We ran r2SCAN+rVV10 on AlMe3 adsorbed on hydroxylated bixbyite In2O3(111), with 3.4 bridging OH per nm² (coverage 0.56 per nm², intact) (remark: at best metastable, as a reacted form is lower in r2SCAN+rVV10) and found that its total Bader charge summed over the adsorbate atoms, net of nuclear charge is 0.10 e and its vacuum level shift upon adsorption is 0.34 eV. When Al(C2H5)(EtCp) adsorbed on Al/Co-terminated CoAl(110) is calculated with rev-vdW-DF2 (remark: the program warned about an electronic state), the q_Bader(ads) is -0.31 e, the work function shift on adsorption at 1 adsorbate per 1.6 nm² is -0.66 eV and the highest harmonic wavenumber of the adsorbate is 3039 1/cm. When Rh(acac)(cod) adsorbed on Rh(111) precovered with 10.2 H per nm² (1.57 nm² cell, acac: acetylacetonate, cod: 1,5-cyclooctadiene) is calculated with rev-vdW-DF2, the q_Bader(ads) is -0.28 e, the adsorption-induced work function change is -1.24 eV and the highest harmonic wavenumber of the adsorbate is 3037 1/cm. When Co(CO) on Co/Si-terminated CoSi(100) with 9.4 preadsorbed SiCl per nm² (1.17 nm² cell) is calculated with rev-vdW-DF2 (remark: the layer rearranges into a higher form than its reference, and a lower one may exist), the q_Bader(ads) is -0.51 e, the adsorption-induced work function change is -0.21 eV and the highest harmonic wavenumber of the adsorbate is 1960 1/cm. When atomic H on the hydroxylated monoclinic HfO2(001) surface carrying 7.6 bridging OH groups per nm² (coverage 0.95 per nm²) is calculated with r2SCAN+rVV10, the total Bader charge summed over the adsorbate atoms, net of nuclear charge is 0.59 e, the vacuum level shift upon adsorption is -0.41 eV and the magnitude of the net Hirshfeld spin moment on the adsorbate is 0.01 μ_B. When cyclo-CH(SiH)CHCHCHCH/CoSi2(110) (Co/Si termination) is calculated with rev-vdW-DF2, the q_Bader(ads) is -0.95 e, the work function shift on adsorption at 1 adsorbate per 1.21 nm² is -0.66 eV and the highest harmonic wavenumber of the adsorbate is 3091 1/cm. When NCCN_ads on ruthenium (10-15) is calculated with rev-vdW-DF2, the q_Bader(ads) is -1.62 e, the work function shift on adsorption at 1 adsorbate per 1.35 nm² is 0.11 eV and the highest harmonic wavenumber of the adsorbate is 1153 1/cm. When MoHCp2 adsorbed on Si-terminated hexagonal MoSi2(10-11) is calculated with rev-vdW-DF2 (remark: the surface itself rearranges), the q_Bader(ads) is -1.06 e, the work function shift on adsorption at 1 adsorbate per 1.78 nm² is -1.08 eV and the highest harmonic wavenumber of the adsorbate is 3149 1/cm. When Mo(OH)_ads on molybdenum (111) is calculated with rev-vdW-DF2, the q_Bader(ads) is -0.40 e, the work function shift on adsorption at 1 adsorbate per 1.2 nm² is -0.12 eV and the highest harmonic wavenumber of the adsorbate is 3641 1/cm. We ran rev-vdW-DF2 on NH adsorbed on the Al-terminated θ-CuAl2(001) surface and found that its q_Bader(ads) is -1.67 e, its work function shift on adsorption at 1 adsorbate per 1.46 nm² is -0.21 eV and its highest harmonic wavenumber of the adsorbate is 3369 1/cm. We ran r2SCAN+rVV10 on TiCl4 on bare TiO2 anatase (001) (coverage 0.78 per nm², intact) (remark: partly dissociated, with a bond stretched by over 18%; the real surface's reconstruction is left out; at best metastable, as a reacted form is lower in r2SCAN+rVV10; a bond of the surface opens) and found that its total Bader charge summed over the adsorbate atoms, net of nuclear charge is -0.13 e and its vacuum level shift upon adsorption is 1.23 eV. When N2O adsorbate on NH2/NH-terminated β-Si3N4(0001) (6.0 NH2 nm⁻², 6.0 NH nm⁻²) (coverage 0.67 per nm², intact) is calculated with r2SCAN+rVV10, the total Bader charge summed over the adsorbate atoms, net of nuclear charge is -0.02 e and the vacuum level shift upon adsorption is 0.05 eV. When B2 adsorbed on C54-TiSi2(111) with Si termination is calculated with rev-vdW-DF2, the q_Bader(ads) is -2.14 e, the work function shift on adsorption at 1 adsorbate per 1.36 nm² is 0.08 eV and the highest harmonic wavenumber of the adsorbate is 858 1/cm. We ran rev-vdW-DF2 on NH2 adsorbed on Si-terminated IrSi(011) (axes b < a < c) and found that its q_Bader(ads) is -0.71 e, its work function shift on adsorption at 1 adsorbate per 1.57 nm² is -0.23 eV and its highest harmonic wavenumber of the adsorbate is 3555 1/cm. When CHCHCHCHC on Ru/Si-terminated RuSi(110) (CsCl prototype) is calculated with rev-vdW-DF2 (remark: the surface itself rearranges), the q_Bader(ads) is -1.84 e, the work function shift on adsorption at 1 adsorbate per 0.97 nm² is -0.49 eV and the highest harmonic wavenumber of the adsorbate is 3067 1/cm. When N(CH3)2 adsorbed on Al/Rh-terminated RhAl(110) is calculated with rev-vdW-DF2, the q_Bader(ads) is -0.62 e, the work function shift on adsorption at 1 adsorbate per 1.01 nm² is -0.64 eV and the highest harmonic wavenumber of the adsorbate is 2964 1/cm.